Calculated properties

[DFT-r2SCAN] Cr5MnNb6 (space group Immm, no. 71): formation energy = 0.14 eV per atom
[DFT-r2SCAN] K3LiZr3S8 (space group R-3m): formation energy = -1.73 eV per atom
[DFT-r2SCAN] Al2B6Co21 (space group Fm-3m, no. 225): formation energy = -0.16 eV per atom
[DFT-r2SCAN] Al3MnPt12 (space group P4/mmm, no. 123): formation energy = -0.66 eV per atom
[DFT-r2SCAN] silver metaperiodate (space group I41/a, no. 88): formation energy = -0.12 eV per atom
[DFT-r2SCAN] O28Ta5Y11 (space group Pm, no. 6): formation energy = -3.62 eV per atom
[r2SCAN+U+rVV10] CsFeI4Rb (space group P-1, no. 2): formation energy = -1.21 eV per atom
[DFT-r2SCAN] MoRh6In (space group P4/mmm): formation energy = -0.27 eV per atom
[DFT-r2SCAN] AgF5Pu (space group C2/c, no. 15): formation energy = -3.04 eV per atom
[DFT-r2SCAN] Sc2Rh4GaAl (space group P4/mmm): formation energy = -1.10 eV per atom
[DFT-r2SCAN] PdPt6Al (space group P4/mmm): formation energy = -0.38 eV per atom
[DFT-r2SCAN] Nb2RhZn (space group Pmmm, no. 47): formation energy = -0.30 eV per atom
[DFT-r2SCAN] Co3VZr2 (space group P63/mmc, no. 194): formation energy = -0.20 eV per atom
[r2SCAN+rVV10] Ac3Cs3Se8Th (space group R-3m, no. 166): formation energy = -2.07 eV per atom
[DFT-r2SCAN] Ag3Sn4Sr2Zn (space group P-4m2, no. 115): formation energy = -0.38 eV per atom
[r2SCAN+rVV10] Br5K2Sb (space group C2, no. 5): formation energy = -1.28 eV per atom
[DFT-r2SCAN] Cu6AgGa6 (space group Immm): formation energy = -0.06 eV per atom
[DFT-r2SCAN] Nb2RhGa (space group Pmmm): formation energy = -0.43 eV per atom
[r2SCAN+rVV10] Na3Pu2SbTe6 (space group C2/m): formation energy = -1.08 eV per atom
[DFT-r2SCAN] As2Ca3InN (space group Immm, no. 71): formation energy = -1.05 eV per atom
[DFT-r2SCAN] AuIrSe3Sn (space group Cmcm, no. 63): formation energy = -0.27 eV per atom
[DFT-r2SCAN] S32Zr23 (space group P1, no. 1): formation energy = -1.81 eV per atom
[DFT-r2SCAN] Cu6Hf2Y (space group P6/mmm, no. 191): formation energy = -0.12 eV per atom
[DFT-r2SCAN] LaMgScSn2 (space group I-4m2, no. 119): formation energy = -0.67 eV per atom
[r2SCAN+U] tetragonal La-327: formation energy = -2.80 eV per atom
[DFT-r2SCAN] Zr6WTe2 (space group P-62m): formation energy = -0.45 eV per atom
[DFT-r2SCAN] Ni2Pt7 (space group P-31m): formation energy = -0.09 eV per atom
[DFT-r2SCAN] ScMgNi10 (space group Pmmm): formation energy = -0.12 eV per atom
[DFT-r2SCAN] H6O6Rb3Sc (space group R-3c, no. 167): formation energy = -1.72 eV per atom
[DFT-r2SCAN] O12Pu3Rb4Sr (space group Im-3m, no. 229): formation energy = -2.64 eV per atom
[DFT-r2SCAN] Ir2PdSn3Y3 (space group P-62m, no. 189): formation energy = -0.92 eV per atom
[r2SCAN+rVV10] C14H19N (space group P-1, no. 2): formation energy = -0.09 eV per atom